Simulation summary

PBEsol+DMFT predicts that a (001) film of ScTiSi (about 7 Å thick (on the ordered crystal's own axes)) has a largest lasting moment of a d shell in the paramagnet of 0.300 μB, a largest instantaneous moment of a d shell of 1.654 μB and a mass enhancement of the quasiparticles of 1.268.
r2SCAN+SOC predicts that ZnPbSe2 (space group P4/mmm, no. 123) has a density of states within about 0.4 eV of the Fermi level of 0.207 states/eV per atom and an energy of mixing from PbSe and ZnSe in the Fm-3m structure of 176.0 meV/atom.
PBEsol+U gives La2ScFeO6 (space group P-1, no. 2) (remark: not the ground state) a largest spin moment on one atom of 4.117 μB.
DFT (LDA) gives Ca4SnP (101) (space group P4/mmm, no. 123) (16.4 Å thin film) (remark: doubtful: it includes the strain energy of another functional's geometry) a surface energy of 0.60 J/m².
HSEsol gives the (100) surface of Ti2NiAl (space group I4/mmm) (10.3 Å film) a computed band gap of 0.00 eV.
DFT (LDA) gives Cr2MoVO6 (space group R3) a density of states within about 0.4 eV of the Fermi level of 0.470 states/eV per atom, a spin polarisation near the Fermi level of -45.53 % and a largest spin moment on one atom of 1.785 μB.
DFT-HSE06 gives Te substituting for Al (Te_Al) (4-fold site) in sillimanite (Al2SiO5) (space group Pnma, no. 62) (on 1 of 16 sublattice sites) a lattice constant a of 7.843 Å, a lattice constant b of 5.793 Å, a lattice constant c of 7.390 Å, a mean distance from the doped site to its 4 nearest neighbours of 2.135 Å and a change in volume per atom of 1.018 %.
HISS gives a (110) film of PtCuAl (about 8 Å thick) a density of states within about 0.2 eV of the Fermi level of 0.256 states/eV per atom.
PBEsol+D3(BJ) gives ordered Cd0.8Hg0.2O (001) (space group I4/m, no. 87) (7.1 Å thin film) (remark: doubtful: it includes the strain energy of another functional's geometry) a surface energy of 1.19 J/m².
DFT-PBEsol gives CrIr (space group Pmma, no. 51) a lattice constant a of 4.169 Å, a lattice constant b of 2.660 Å, a lattice constant c of 4.565 Å, a density of 16.02 g/cm³, a mean distance to the nearest neighbour of 2.562 Å and a shortest distance between two atoms of 2.560 Å.
r2SCAN+D3(BJ)-ATM predicts that a neutral missing K atom (v_K) (site 2 of 2) in CsRbK2Cl4 (space group P2/m, no. 10) (32-atom supercell, referenced to the pure elements) has a formation energy of 6.01 eV.
revPBE0 predicts that Fe substituting for Ni in MgNiO2 (space group Pmmm) (1 in 8) (remark: doubtful) has a computed widest gap near the Fermi level of 3.740 eV.
DFT-HSE06 predicts that a neutral Y vacancy in Ba3MgY3Se8 (space group R-3m) (30-atom cell, from the pure elements) (remark: doubtful: it includes the strain energy of another functional's geometry) has a formation energy of 5.29 eV.
rVV10 gives SnSbTe3 (space group P21/m, no. 11) (remark: without LO-TO splitting) a highest zone-center phonon frequency of 151 cm⁻¹.
DFT (LDA) gives neutral Sc on the Sb site (Sc_Sb) (site 1 of 3) in Sc4Sb3Se (space group Pmm2, no. 25) (32-atom supercell, referenced to the pure elements) (remark: doubtful: it includes the strain energy of another functional's geometry) a formation energy of 3.75 eV.
DFT-r2SCAN gives Ca3Pt4Ga2 (space group C2/m, no. 12) (remark: doubtful) a density of states within about 0.2 eV of the Fermi level of 0.440 states/eV per atom.
DFT-HSE06 predicts that Pd2NiTe6 (10-10) (space group P-31m, no. 162) (17.9 Å thin film) has a work function of 4.74 eV.
r2SCAN+D3(BJ) predicts that a neutral missing Sn atom (v_Sn) (next to 2 S and 4 Se) in Sn3PtS4Se4 (space group Pm, no. 6) (24-atom supercell, referenced to the pure elements) has a formation energy of 4.21 eV.
DFT-r2SCAN gives ordered Hf0.25Ti0.75Si (space group Pmc21, no. 26) a density of states within about 0.4 eV of the Fermi level of 0.353 states/eV per atom.
DFT-HSE06 predicts that TiTaNi2Si4 (space group Pmm2, no. 25) has a formation energy of -0.40 eV per atom.
DFT-PBEsol gives V2Se3 (100) (space group P-1, no. 2) (12.3 Å thin film) (remark: not the ground state; doubtful) a net magnetic moment of 0.16 μB per atom.
DFT-r2SCAN gives SnGeSeTe (010) (space group R3m, no. 160) (10.4 Å thin film) an electron affinity of 4.09 eV.
DFT-r2SCAN predicts that a neutral missing Pt atom (v_Pt) in Pt2Te3 (space group R-3c, no. 167) (30-atom simulation cell) has a density of states within about 0.4 eV of the Fermi level of 0.451 states/eV per atom.
HSEsol predicts that Mg5ZnO6 (space group R32, no. 155) has a computed widest gap near the Fermi level of 4.463 eV and a computed gap between filled and empty levels of 4.463 eV.